gas-phase reaction Zr(OMe)3(OiPr) → Zr(OMe)2(OiPr) + OMe by CCSD(T)//PBE0-D3(BJ) (remark: not checked against measurements) => BDE at 298 K 472.7 kJ/mol
Ta (elemental tantalum) (Im-3m), Co interstitial by RPBE on r2SCAN geometries (remark: not checked against measurements) => dissolution energy of Co, referenced to bulk Co 2.41 eV
SnO2:Zr (P42/mnm, 6.25% of the Sn sublattice, [Zr] = 1.7×10²¹ cm⁻³), neutral dopants in a periodic supercell, undoped r2SCAN lattice parameters, without SOC by TASK on r2SCAN geometries (remark: not checked against measurements) => average energy above the valence band maximum of the Zr d level in the conduction band 5.94 eV, Zr d-band minimum in the conduction band (relative to E_V) 5.00 eV, E_top − E_VBM for the Zr d level in the conduction band 6.86 eV, Zr d-level filling in the conduction band 0.0 %, Zr weight (Zr d level in CB) 60 %
gas-phase reaction V(NMe2)4 + H2O → V(NMe2)3(OH) + HNMe2 by transition-state theory on ωB97M(2)//PBE0-D3(BJ) (remark: not checked against measurements; the barrier from the reactants' complex may be much higher) => log10 of the pseudo-first-order rate coefficient (s⁻¹) at 200 °C under 100 Pa of the co-reactant 0.9, log10 of the pseudo-first-order rate coefficient (s⁻¹) at 300 °C under 100 Pa of the co-reactant 1.3, log10 of the pseudo-first-order rate coefficient (s⁻¹) at 400 °C under 100 Pa of the co-reactant 1.5
amorphous SiOₓ with x = 1.5 (modelled as Si44O66), reaction Si-O + HF → Si-F + H-O of one molecule with one Si-O bond, at one 1.65 Å bond picked for a low transition state, with the attacked Si bonded to 3 O and 1 Si, and the leaving O to 2 Si at an angle of 136° to the bond by r2SCAN+rVV10 (remark: the glass is a bond-switching model) => ZPE(pre-reaction complex) − ZPE(free molecule) − ZPE(empty glass) 0.07 eV, change in zero-point energy on reaction (from the free molecule and the empty glass) 0.10 eV
gas-phase dissociation Si(tBu)F2 → Si(tBu)F + F by CCSD(T)//ωB97X-D3(BJ) (remark: not checked against measurements) => bond cleavage energy at 0 K 5.22 eV
CHCO adsorbed on W(110) by rev-vdW-DF2 => adsorbate net charge from Bader charge analysis -1.46 e, Δφ on adsorption at 1.14 nm² per adsorbate 0.02 eV, ω_max of the adsorbate (harmonic) 2963 cm^-1
TaP (tantalum monophosphide) (I4_1md), isolated 1.09 nm thick (112) slab, asymmetric slab of 10 atomic layers, Ta-terminated top surface, T = 300 K, transport along [11-1] by PBEsol on rescaled r2SCAN geometries (remark: not checked against measurements; functionals differ widely on its moments) => ballistic conductance divided by width (G_b/W) 2.44 G₀/nm, ballistic conductance per unit cross-sectional area 0.175 ×10¹⁵ S/m², conductance per unit cross section relative to bulk in the ballistic limit 5.59, conductivity normalised by its bulk value at the same constant τ 2.55
SiC (F-43m), twin lamella three spacings thick on (111), both faces together, repeated every 53 Å by HSE06 on r2SCAN geometries (remark: not checked against measurements) => calculated band gap of the unfaulted crystal 2.226 eV
Al(N(CH3)2)3 surface species on the Al-terminated (100) facet of RuAl by r2SCAN+rVV10//rev-vdW-DF2 (remark: the same calculation in rev-vdW-DF2 missed its lab check on binding energies) => harmonic ΔG_ads at 200 °C, 10 Pa -1.54 eV, harmonic ΔG_ads at 300 °C, 10 Pa -1.22 eV, harmonic ΔG_ads at 400 °C, 10 Pa -0.90 eV
cation–anion codoped Pca2₁ Hf0.5Zr0.5O2 (Ga on 6.25% of cation sites, F on 3.12% of anion sites), zero stress, single Hf15Zr15Ga2O62F2 SQS, homogeneous polarization switching via Pbcm, O ions crossing the cation planes by r2SCAN+rVV10 => average relative displacement of anions and cations on polarization reversal 0.752 Å, average dynamical charge per anion along the switching path -1.96 e
reaction AlH3(N(CH3)3)(g) + IrF6(g) → Ir(s) + AlF3(g) + N(CH3)3(g) + 3 HF(g) by ωB97M-V with measured sublimation enthalpies (remark: this method missed its lab check) => ΔH(298 K) of reaction -11.17 eV